Calculated properties

Calculations on Mg3Pd (Pmmn) with r²SCAN yield a wavelength of the reflectance dip of 400 nm and a dip reflectivity R_dip of 58 %.